First-principles data

Hf3ZrIn2C2 (P-6m2) / BEEF-vdW (remark: doubtful: it includes the strain energy of another functional's geometry) / ΔEf: -0.7 eV/atom
La₅YSe₄ (I4/m, No. 87) / vdW-DF-C09 (remark: doubtful: it includes the strain energy of another functional's geometry) / ΔEf: -1.3 eV/atom
In2PbMgCl6 (R-3) / r2SCAN / ΔEf: -1.4 eV/atom
Cd3ZnSSe3 (P3m1) / PET-MAD-S 1.6 (machine-learned potential) / ΔEf: -0.8 eV/atom
C2H9N4S4P (Cc) / mBEEF (remark: doubtful: it includes the strain energy of another functional's geometry) / ΔEf: -0.2 eV/atom
NiRuAl₃ (Cmmm, No. 65) / OFR2 (remark: doubtful: it includes the strain energy of another functional's geometry) / ΔEf: -0.6 eV/atom
YInOS2 (P4/nmm) / PBEsol / ΔEf: -1.9 eV/atom
WFe2Ni (P4/mmm) / LDA (remark: doubtful) / ΔEf: -0.1 eV/atom
La₃Cu₄Ge₄ (I4̄3m, No. 217) / HSE06 (remark: doubtful: it includes the strain energy of another functional's geometry) / ΔEf: -0.5 eV/atom
Sc₃InAlN₅ (R3m, No. 160) / r2SCAN / ΔEf: -1.5 eV/atom
IrCo₅ (P6̄2m, No. 189) / BEEF-vdW (remark: doubtful: it includes the strain energy of another functional's geometry) / ΔEf: 0.0 eV/atom
Au₉InSn₂ (P4/mmm, No. 123) / MS-PBEl / ΔEf: -0.1 eV/atom
ScIrCoB₂ (I4̄m2, No. 119) / HSE06 / ΔEf: -0.6 eV/atom
ZnMg₂S₃ (P3m1, No. 156) / PET-OMat-S (machine-learned potential) / ΔEf: -1.2 eV/atom
cubic BP / LDA / ΔEf: -0.5 eV/atom; vs observed: formation enthalpy = -27.6 kcal/mol, or -0.598 eV/atom (cubic, 298 K)
Ba₄Ga₃Ge (Pmm2, No. 25) / MS-B86bl (remark: doubtful: it includes the strain energy of another functional's geometry) / ΔEf: -0.4 eV/atom
Ca₄MgTe₅ (R3̄m, No. 166) / PBEsol / ΔEf: -1.5 eV/atom
NaCrF₆ (Fm3̄m, No. 225) / MS-PBEl (remark: doubtful: it includes the strain energy of another functional's geometry) / ΔEf: -2.3 eV/atom
Ba₂MnB₂O₆ (C2/m, No. 12), moments aligned ferromagnetically / r2SCAN / ΔEf: -2.8 eV/atom
KLiNb₂O₆ (Amm2, No. 38) / SevenNet-l3i5 (machine-learned potential) / ΔEf: -2.4 eV/atom
Cu₃NiAl₆ (Amm2, No. 38) / HSE06 (remark: doubtful: it includes the strain energy of another functional's geometry) / ΔEf: -0.2 eV/atom
La2Y3LuO9 (P3m1) / HSE06 / ΔEf: -3.6 eV/atom
RbMgCrBr₆ (P312, No. 149) / PBEsol / ΔEf: -1.4 eV/atom
TlAlF₆ (R3̄, No. 148) / RPA@r²SCAN / ΔEf: -2.8 eV/atom